First-principles data

Compound; Symmetry; Method; Remark; Total-energy difference E − E(ordered Pn-3m) [meV/atom]
Au2ZnGa3; P42/mcm; OFR2; doubtful: it includes the strain energy of another functional's geometry; 5.435
Au2Sn3Pb; P4_2/mcm; LDA; doubtful: it includes the strain energy of another functional's geometry; -8.602